r²SCAN predicts that a neutral vacancy on the O sublattice (3-fold site) in MgV₂O₆ [C2/m] (27-atom cell, from the pure elements) (remark: doubtful: it includes the strain energy of another functional's geometry) has a formation energy E_f of 4.34 eV. SevenNet-l3i5 (machine-learned potential) gives a neutral vacancy on the Ga sublattice (site 1 of 3) in InGaN₂ [P3m1] (36-atom cell, from the pure elements) a formation energy E_f of 6.60 eV. PET-MAD-S 1.6 (machine-learned potential) gives a neutral native Hf interstitial in Hf₂Zr₂CN₂ [R3m] (28-atom cell, from the pure elements) a formation energy E_f of 6.81 eV. r²SCAN predicts that a neutral vacancy on the Al sublattice in InAlPSb [Pmm2] (32-atom cell, from the pure elements) has a formation energy E_f of 3.21 eV. LDA predicts that neutral Se on the Pd site (next to 6 Te) in Pd₂Te₂SeS [P3m1] (36-atom cell, from the pure elements) (remark: doubtful: it includes the strain energy of another functional's geometry) has a formation energy E_f of 1.20 eV. SevenNet-l3i5 (machine-learned potential) gives a neutral vacancy on the Ba sublattice (site 2 of 2) in RbKBa₆ [P6̄m2] (24-atom cell, from the pure elements) a formation energy E_f of 0.08 eV. WC gives a neutral vacancy on the P sublattice (site 3 of 3) in Al₅P₃As₂ [Cm] (30-atom cell, from the pure elements) (remark: doubtful: it includes the strain energy of another functional's geometry) a formation energy E_f of 3.96 eV. r²SCAN gives a neutral Ac vacancy in AcH2 [Fm-3m] (48-atom cell, H-rich) a formation energy E_f of 1.00 eV. PET-OMat-S+D3(BJ) (machine-learned potential) gives neutral In on the Al site (site 1 of 2) in InAl₂N₃ [Cmc2₁] (24-atom cell, from the pure elements) a formation energy E_f of 3.36 eV. SevenNet-0 (machine-learned potential) predicts that a neutral native Ge interstitial in hexagonal-diamond Ge (48-atom cell, from the pure elements) has a formation energy E_f of 1.23 eV. PBEsol gives a neutral vacancy on the N sublattice (next to 1 Hf, 3 Nb and 2 Ta) in HfTaNb₄N₆ [Pm] (24-atom cell, from the pure elements) a formation energy E_f of 2.93 eV. PBE gives a neutral Si vacancy (site 3 of 4) in GeSi4C5 [R3m] (40-atom cell, from the pure elements) a formation energy E_f of 6.98 eV.